DFT results

According to OFR2, Ag3SnSe3 (R-3) has a N(E) within ~0.4 eV of EF of 0.320 states/eV per atom. According to DFT (PBEsol), a Ga substitutional on Pt in 1T-PtTe2 (1 in 9) has a N(E) within ~0.4 eV of EF of 0.391 states/eV per atom. At the OFR2 level, a neutral vacancy on the Zn sublattice in Mg5Zn (R32) (48-atom cell) (remark: doubtful) shows a N(E) within ~0.4 eV of EF of 0.342 states/eV per atom. According to r2SCAN meta-GGA, Mg3ZnAl3Ge2 (P31m) has a N(E) within ~0.4 eV of EF of 0.263 states/eV per atom. At the r2SCAN meta-GGA level, FeAl5 (Pmma) shows a N(E) within ~0.4 eV of EF of 0.330 states/eV per atom. At the HSEsol level, a Ca substitutional on Mg in SrMg2Rh (Cmcm) (1 in 16) shows a N(E) within ~0.4 eV of EF of 0.417 states/eV per atom. At the rev-vdW-DF2 level, a neutral vacancy on the Ni sublattice (site 1 of 3) in RhNi3Ge4 (Pm) (32-atom cell) shows a N(E) within ~0.4 eV of EF of 0.356 states/eV per atom. At the revTPSS level, Ca substituting for Cr (12-fold site) in Cr23C6 (Fm-3m) (1 in 23) shows a N(E) within ~0.4 eV of EF of 0.823 states/eV per atom. According to TPSS, a Cd substitutional on Mn in MoMnFeAl (F-43m) (1 in 8) has a N(E) within ~0.4 eV of EF of 0.471 states/eV per atom. According to SG4, ordered Ge0.125Si0.875 (R-3m) has a N(E) within ~0.4 eV of EF of 0.455 states/eV per atom. According to r2SCAN+SOC, PtPd4Cu4 (I4/mmm) has a N(E) within ~0.4 eV of EF of 0.859 states/eV per atom. According to DFT-LDA, Al substituting for Sn in fluorite-type PtSn2 (Fm-3m) (1 in 16) has a N(E) within ~0.4 eV of EF of 0.336 states/eV per atom. According to MS0, VSnS2Se2 (P-3m1) has a N(E) within ~0.4 eV of EF of 0.257 states/eV per atom, a spin polarisation of the electronic states near the Fermi level of 76.23 % and a max. atomic spin moment ms of 1.419 μB. At the r2SCAN meta-GGA level, a neutral H interstitial defect in La2CoNiN (P4/mmm) (30-atom cell) (remark: doubtful: the cells may differ in a second way, such as a distortion that only some of them made, so their differences needn't come from the stated change) shows a N(E) within ~0.4 eV of EF of 0.625 states/eV per atom. At the DFT (PBEsol) level, Zr4MoIn3 (P4/mmm) shows a N(E) within ~0.4 eV of EF of 0.646 states/eV per atom. At the r2SCAN+SOC level, Bi substituting for Se in CoSe (R3m) (1 in 15) shows a N(E) within ~0.4 eV of EF of 0.678 states/eV per atom. According to rMS-RPBEl, Sr3Ga2As4 (C2/m) has a N(E) within ~0.4 eV of EF of 0.082 states/eV per atom. At the DFT (PBEsol) level, Ta substituting for V in Rb2VCl5Br (I4mm) (1 in 4) shows a N(E) within ~0.4 eV of EF of 0.349 states/eV per atom, a spin polarisation of the electronic states near the Fermi level of 97.27 %, a total spin moment ms of the cell of 4 μB and a max. atomic spin moment ms of 1.244 μB. At the r2SCAN+SOC level, a Sb substitutional on Sn in Ba2Sr3Ga5Sn (P-6m2) (1 in 4) (remark: doubtful) shows a N(E) within ~0.4 eV of EF of 0.266 states/eV per atom. According to DFT (PBEsol), a Zn substitutional on Pt in TiPtSi (P63mc) (1 in 12) has a N(E) within ~0.4 eV of EF of 0.467 states/eV per atom. According to DFT-LDA, a Bi substitutional on vanadium in VSi2 (P3212) (1 in 9) has a N(E) within ~0.4 eV of EF of 0.430 states/eV per atom. At the HSE06 hybrid DFT level, a Pb substitutional on Sn (next to 3 Au and 1 Sb) in Au2Sn2Sb (Cmc21) (1 in 12) shows a N(E) within ~0.4 eV of EF of 0.342 states/eV per atom. At the DFT (PBEsol) level, a neutral Al vacancy (13-fold site) in RhZn2Al6 (P31m) (27-atom cell) shows a N(E) within ~0.4 eV of EF of 0.369 states/eV per atom. According to DFT-LDA, a Co substitutional on Al in B2 NiAl (1 in 16) has a N(E) within ~0.4 eV of EF of 0.505 states/eV per atom, a total spin moment ms of the cell of 0.000 μB and a max. atomic spin moment ms of 0.000 μB. At the DFT-LDA level, CaAgAl3 (I4mm) shows a N(E) within ~0.4 eV of EF of 0.366 states/eV per atom. According to DFT (PBEsol), a neutral vacancy on the Mg sublattice (site 2 of 2) in Mg3La4 (Cmmm) (28-atom cell) has a N(E) within ~0.4 eV of EF of 1.388 states/eV per atom. At the HSE03 level, Sn substituting for Bi (site 1 of 2) in AuBi2As (R3m) (7.14% Sn) shows a N(E) within ~0.4 eV of EF of 0.399 states/eV per atom. At the DFT (PBEsol) level, an In substitutional on Pd (site 1 of 2) in D022 TaPd3 (I4/mmm) (1 in 27) shows a N(E) within ~0.4 eV of EF of 0.408 states/eV per atom. At the BEEF-vdW level, a Co substitutional on Ni in Mg3Ni4P4 (C2/m) (1 in 12) shows a N(E) within ~0.4 eV of EF of 0.456 states/eV per atom. According to r2SCAN meta-GGA, B substituting for N (5-fold site) in Ta4N5 (I4/m) (1 in 20) has a N(E) within ~0.4 eV of EF of 0.172 states/eV per atom. According to rVV10, a Te substitutional on S (site 7 of 8) in HfNbSn2S8 (P3m1) (1 in 24) (remark: doubtful: the cells may differ in a second way, such as a distortion that only some of them made, so their differences needn't come from the stated change) has a N(E) within ~0.4 eV of EF of 0.248 states/eV per atom. According to WC, an In substitutional on Au (site 3 of 5) in Au12Cu3Zn (P4/mmm) (8.33% In) has a N(E) within ~0.4 eV of EF of 0.310 states/eV per atom.